DFT results

TM predicts that MoSi2C3 (Cmc2_1, no. 36) has a near-Fermi-level density of states (DOS, window half-width ≈ 0.4 eV) of 0.404 states/eV per atom.
PBEsol gives Pt6Te5S (R32, no. 155) a near-Fermi-level density of states (DOS, window half-width ≈ 0.4 eV) of 0.553 states/eV per atom.
WC predicts that ZrFe4Al8 (I4/mmm, no. 139) (at p = 5 GPa) has a near-Fermi-level density of states (DOS, window half-width ≈ 0.4 eV) of 0.544 states/eV per atom, a spin polarisation near the Fermi level of -15.21 % and a maximum atom-resolved spin moment of 1.238 Bohr magnetons.
PBEsol gives ScAg2O4 (I4_1/a, no. 88) (under uniaxial strain of -0.75% in the [001] direction) (remark: doubtful: the average over energy may be far from the value at the Fermi level itself, and can even change the other way) a near-Fermi-level density of states (DOS, window half-width ≈ 0.4 eV) of 0.500 states/eV per atom.
PBEsol gives Ag3Ni2F7 (I4/mmm, no. 139) (at p = 16 GPa) (remark: doubtful: two programs disagree under PBEsol) a near-Fermi-level density of states (DOS, window half-width ≈ 0.4 eV) of 0.127 states/eV per atom and a spin polarisation near the Fermi level of -2.14 %.
HISS predicts that FeRuCo16 (C2/m, no. 12) has a near-Fermi-level density of states (DOS, window half-width ≈ 0.4 eV) of 0.184 states/eV per atom, a spin polarisation near the Fermi level of 3.88 % and a maximum atom-resolved spin moment of 3.434 Bohr magnetons.
LDA predicts that SrCd2YTe4 (P2/m, no. 10) (remark: doubtful: the average over energy may be far from the value at the Fermi level itself, and can even change the other way) has a near-Fermi-level density of states (DOS, window half-width ≈ 0.4 eV) of 0.370 states/eV per atom.
vdW-DF2 gives TiAlO3 (Pnma, no. 62) (under uniaxial strain of +3% in the [010] direction) a near-Fermi-level density of states (DOS, window half-width ≈ 0.4 eV) of 0.399 states/eV per atom, a spin polarisation near the Fermi level of 96.06 % and a maximum atom-resolved spin moment of 0.909 Bohr magnetons.
r2SCAN gives ZrTi2PdNi3P4 (Pm, no. 6) a near-Fermi-level density of states (DOS, window half-width ≈ 0.4 eV) of 0.399 states/eV per atom.
rev-vdW-DF2 predicts that TaW3S7Se (P3m1) has a near-Fermi-level density of states (DOS, window half-width ≈ 0.4 eV) of 0.200 states/eV per atom.
HSE12s+SOC gives Zr5Se6Te4 (P-3m1) (+1% biaxial strain in the (0001) plane) a near-Fermi-level density of states (DOS, window half-width ≈ 0.4 eV) of 0.195 states/eV per atom.
PBEsol gives NbTa5Mo6 (Immm) (+5.4% shear strain between [001] and [010]) a near-Fermi-level density of states (DOS, window half-width ≈ 0.4 eV) of 0.701 states/eV per atom, a strain energy of 10.68 meV/atom and a shear stress of 3.978 GPa.